Q: What does r²SCAN+rVV10 give for AgK2AsBr6 in Fm-3m, cubic?
A: The hole effective mass in the heaviest direction is 0.34 m₀, the vertical energy spacing from the valence band edge to the next band below is 0.93 eV, the smallest splitting between the lowest and next conduction bands near the conduction band minimum is 2.40 eV, the closest approach in energy of the top valence band to the next lower band around the VBM is 0.83 eV, the largest effective mass of either carrier type along any direction is 0.34 m₀ and the larger of the electron and hole density-of-states effective masses is 0.92 m₀.

Q: What does r²SCAN give for SrP in P-62m, hexagonal?
A: The hole effective mass in the heaviest direction is 0.909 m₀, the vertical energy spacing from the valence band edge to the next band below is 0.00 eV and the complexity factor Nv*K* for electrons is 1.9.

Q: What does r²SCAN give for CaIn2P2 in P-3m1?
A: The hole effective mass in the heaviest direction is 1.44 m₀, the vertical energy spacing from the valence band edge to the next band below is 0.34 eV, the smallest splitting between the lowest and next conduction bands near the conduction band minimum is 1.13 eV, the closest approach in energy of the top valence band to the next lower band around the VBM is 0.25 eV and the averaged effective mass of the heavier carrier type (electron or hole) is 0.34 m₀.

Task: estimate the r²SCAN result for ZnTl2GeO4 in I-4, tetragonal.
Answer: hole effective mass in the heaviest direction 2.03 m₀, vertical energy spacing from the valence band edge to the next band below 0.26 eV, smallest splitting between the lowest and next conduction bands near the conduction band minimum 0.95 eV and closest approach in energy of the top valence band to the next lower band around the VBM 0.22 eV

Task: estimate the r²SCAN+rVV10 result for Cd2BaP2 in P-3m1, trigonal.
Answer: hole effective mass in the heaviest direction 0.69 m₀, vertical energy spacing from the valence band edge to the next band below 0.00 eV, smallest splitting between the lowest and next conduction bands near the conduction band minimum 0.04 eV, closest approach in energy of the top valence band to the next lower band around the VBM 0.00 eV and averaged effective mass of the heavier carrier type (electron or hole) 0.41 m₀

Task: estimate the r²SCAN result for perovskite GaYO3 in Pnma, orthorhombic.
Answer: hole effective mass in the heaviest direction 7.41 m₀, vertical energy spacing from the valence band edge to the next band below 0.07 eV, smallest splitting between the lowest and next conduction bands near the conduction band minimum 1.67 eV, closest approach in energy of the top valence band to the next lower band around the VBM 0.00 eV, absolute CBM offset between spin channels 0.00 eV and absolute VBM offset between spin channels 0.00 eV

Q: What does r²SCAN+rVV10 give for CdAg2GeSe4 in I-4, tetragonal?
A: The hole effective mass in the heaviest direction is 0.91 m₀, the vertical energy spacing from the valence band edge to the next band below is 0.11 eV, the smallest splitting between the lowest and next conduction bands near the conduction band minimum is 2.04 eV, the closest approach in energy of the top valence band to the next lower band around the VBM is 0.05 eV and the averaged effective mass of the heavier carrier type (electron or hole) is 0.85 m₀.

Q: What does r²SCAN give for inverse spinel Mg2SnO4 in Imma (remark: or more)?
A: The hole effective mass in the heaviest direction is 50 m₀.

Task: estimate the r²SCAN result for Ga2BeO4 in P21/m, monoclinic.
Answer: hole effective mass in the heaviest direction 14.47 m₀, vertical energy spacing from the valence band edge to the next band below 0.35 eV, smallest splitting between the lowest and next conduction bands near the conduction band minimum 2.04 eV and closest approach in energy of the top valence band to the next lower band around the VBM 0.15 eV

Task: estimate the r²SCAN result for RuFeP8 in C2, monoclinic.
Answer: hole effective mass in the heaviest direction 1.837 m₀, vertical energy spacing from the valence band edge to the next band below 0.71 eV and complexity factor Nv*K* for electrons 1.6

Q: What does r²SCAN give for Mg2B2O5 in P-1, triclinic (remark: or more)?
A: The hole effective mass in the heaviest direction is 50 m₀.

Task: estimate the r²SCAN result for La2SnS5 in Pbam.
Answer: hole effective mass in the heaviest direction 1.90 m₀, vertical energy spacing from the valence band edge to the next band below 0.29 eV, smallest splitting between the lowest and next conduction bands near the conduction band minimum 0.83 eV, closest approach in energy of the top valence band to the next lower band around the VBM 0.11 eV and largest effective mass of either carrier type along any direction 1.90 m₀

Task: estimate the r²SCAN result for Ge4Te3I2 in Cm, monoclinic.
Answer: hole effective mass in the heaviest direction 2.01 m₀, hole density-of-states effective mass 0.56 m₀, vertical energy spacing from the valence band edge to the next band below 0.47 eV, closest approach in energy of the top valence band to the next lower band around the VBM 0.26 eV and mean in-plane effective mass of holes mh* 0.22 m₀

Task: estimate the r²SCAN result for LiSi2N3 in Cmc21, orthorhombic.
Answer: hole effective mass in the heaviest direction 5.40 m₀, vertical energy spacing from the valence band edge to the next band below 0.11 eV, smallest splitting between the lowest and next conduction bands near the conduction band minimum 0.09 eV, closest approach in energy of the top valence band to the next lower band around the VBM 0.00 eV, absolute CBM offset between spin channels 0.00 eV and absolute VBM offset between spin channels 0.00 eV

Task: estimate the r²SCAN+rVV10 result for BaLi2SiSe4 in I-42m, tetragonal.
Answer: hole effective mass in the heaviest direction 1.05 m₀, vertical energy spacing from the valence band edge to the next band below 0.46 eV, smallest splitting between the lowest and next conduction bands near the conduction band minimum 1.67 eV and closest approach in energy of the top valence band to the next lower band around the VBM 0.39 eV

Task: estimate the r²SCAN+rVV10 result for Pb2P2Se6 in R-3, rhombohedral.
Answer: hole effective mass in the heaviest direction 0.76 m₀, vertical energy spacing from the valence band edge to the next band below 0.44 eV, smallest splitting between the lowest and next conduction bands near the conduction band minimum 0.80 eV, closest approach in energy of the top valence band to the next lower band around the VBM 0.26 eV and mean in-plane effective mass of holes mh* 0.76 m₀

Q: What does r²SCAN+rVV10 give for HfCdTl2Se4 in C2/c, monoclinic?
A: The hole effective mass in the heaviest direction is 0.57 m₀, the vertical energy spacing from the valence band edge to the next band below is 1.04 eV, the smallest splitting between the lowest and next conduction bands near the conduction band minimum is 0.33 eV, the closest approach in energy of the top valence band to the next lower band around the VBM is 0.80 eV, the absolute CBM offset between spin channels is 0.00 eV and the absolute VBM offset between spin channels is 0.00 eV.

Task: estimate the r²SCAN result for stannite HgCu2GeS4.
Answer: hole effective mass in the heaviest direction 0.86 m₀, vertical energy spacing from the valence band edge to the next band below 0.03 eV, smallest splitting between the lowest and next conduction bands near the conduction band minimum 1.95 eV, closest approach in energy of the top valence band to the next lower band around the VBM 0.00 eV and largest effective mass of either carrier type along any direction 0.86 m₀

Q: What does r²SCAN+rVV10 give for AgCsBr2 in Cmcm, orthorhombic?
A: The hole effective mass in the heaviest direction is 21.6 m₀, the vertical energy spacing from the valence band edge to the next band below is 0.00 eV, the smallest splitting between the lowest and next conduction bands near the conduction band minimum is 0.91 eV, the closest approach in energy of the top valence band to the next lower band around the VBM is 0.00 eV, the absolute CBM offset between spin channels is 0.00 eV and the absolute VBM offset between spin channels is 0.00 eV.

Task: estimate the r²SCAN+rVV10 result for cubic perovskite PbCsI3.
Answer: hole effective mass in the heaviest direction 0.15 m₀, vertical energy spacing from the valence band edge to the next band below 1.09 eV, smallest splitting between the lowest and next conduction bands near the conduction band minimum 0.00 eV, closest approach in energy of the top valence band to the next lower band around the VBM 0.99 eV, absolute CBM offset between spin channels 0.00 eV and absolute VBM offset between spin channels 0.00 eV

Q: What does r²SCAN give for sillenite-type TiBi12O20?
A: The hole effective mass in the heaviest direction is 1.37 m₀, the vertical energy spacing from the valence band edge to the next band below is 0.00 eV, the smallest splitting between the lowest and next conduction bands near the conduction band minimum is 0.00 eV, the closest approach in energy of the top valence band to the next lower band around the VBM is 0.00 eV, the absolute CBM offset between spin channels is 0.00 eV and the absolute VBM offset between spin channels is 0.00 eV.

Task: estimate the r²SCAN+rVV10 result for BiMg2I in R-3m, rhombohedral (remark: or more).
Answer: hole effective mass in the heaviest direction 50 m₀

Q: What does r²SCAN give for Ba3O4 in I4/mmm, tetragonal (remark: or more)?
A: The hole effective mass in the heaviest direction is 50 m₀.

Q: What does r²SCAN+rVV10 give for AgAlS2 in P-4m2?
A: The hole effective mass in the heaviest direction is 1.85 m₀, the vertical energy spacing from the valence band edge to the next band below is 0.00 eV, the smallest vertical energy difference between the electron band and the next band near the CB edge is 1.14 eV and the closest approach in energy of the top valence band to the next lower band around the VBM is 0.00 eV.

Q: What does r²SCAN+rVV10 give for In2TeSe2 in Cc, monoclinic?
A: The hole effective mass in the heaviest direction is 1.84 m₀, the vertical energy spacing from the valence band edge to the next band below is 0.06 eV, the smallest splitting between the lowest and next conduction bands near the conduction band minimum is 0.43 eV and the closest approach in energy of the top valence band to the next lower band around the VBM is 0.01 eV.

Q: What does r²SCAN give for LiZnSb in F-43m?
A: The hole effective mass in the heaviest direction is 0.23 m₀, the vertical energy spacing from the valence band edge to the next band below is 0.00 eV, the smallest splitting between the lowest and next conduction bands near the conduction band minimum is 1.88 eV, the closest approach in energy of the top valence band to the next lower band around the VBM is 0.00 eV, the absolute CBM offset between spin channels is 0.00 eV and the absolute VBM offset between spin channels is 0.00 eV.

Task: estimate the r²SCAN+rVV10 result for GaGeSe in R-3m, rhombohedral.
Answer: hole effective mass in the heaviest direction 1.08 m₀, vertical energy spacing from the valence band edge to the next band below 0.13 eV, smallest splitting between the lowest and next conduction bands near the conduction band minimum 1.02 eV, closest approach in energy of the top valence band to the next lower band around the VBM 0.03 eV, averaged effective mass of the heavier carrier type (electron or hole) 0.26 m₀ and contrast between electron and hole directions 7.0

Task: estimate the r²SCAN result for tetragonal scheelite VBiO4.
Answer: hole effective mass in the heaviest direction 1.87 m₀, vertical energy spacing from the valence band edge to the next band below 0.75 eV, smallest splitting between the lowest and next conduction bands near the conduction band minimum 0.34 eV, closest approach in energy of the top valence band to the next lower band around the VBM 0.48 eV, absolute CBM offset between spin channels 0.00 eV and absolute VBM offset between spin channels 0.00 eV

Q: What does r²SCAN give for Sc2Ge2O7 in Fd-3m?
A: The hole effective mass in the heaviest direction is 2.32 m₀, the vertical energy spacing from the valence band edge to the next band below is 0.18 eV, the smallest splitting between the lowest and next conduction bands near the conduction band minimum is 0.00 eV, the closest approach in energy of the top valence band to the next lower band around the VBM is 0.00 eV, the absolute CBM offset between spin channels is 0.00 eV and the absolute VBM offset between spin channels is 0.00 eV.

Task: estimate the r²SCAN+rVV10 result for Cd2MgTeO6 in P21/c, monoclinic.
Answer: hole effective mass in the heaviest direction 5.02 m₀, vertical energy spacing from the valence band edge to the next band below 0.16 eV, smallest splitting between the lowest and next conduction bands near the conduction band minimum 2.41 eV, closest approach in energy of the top valence band to the next lower band around the VBM 0.02 eV, absolute CBM offset between spin channels 0.00 eV and absolute VBM offset between spin channels 0.00 eV

Q: What does r²SCAN+rVV10 give for SrGa2P2 in P63/mmc?
A: The hole effective mass in the heaviest direction is 0.37 m₀, the vertical energy spacing from the valence band edge to the next band below is 1.51 eV, the smallest splitting between the lowest and next conduction bands near the conduction band minimum is 0.00 eV, the closest approach in energy of the top valence band to the next lower band around the VBM is 1.38 eV, the averaged effective mass of the heavier carrier type (electron or hole) is 0.34 m₀ and the contrast between electron and hole directions is 25.9.

Q: What does r²SCAN+rVV10 give for ZrGeTe3Se in Cmc21, orthorhombic?
A: The hole effective mass in the heaviest direction is 0.98 m₀, the vertical energy spacing from the valence band edge to the next band below is 0.41 eV, the smallest splitting between the lowest and next conduction bands near the conduction band minimum is 0.00 eV, the closest approach in energy of the top valence band to the next lower band around the VBM is 0.25 eV, the absolute CBM offset between spin channels is 0.00 eV and the absolute VBM offset between spin channels is 0.00 eV.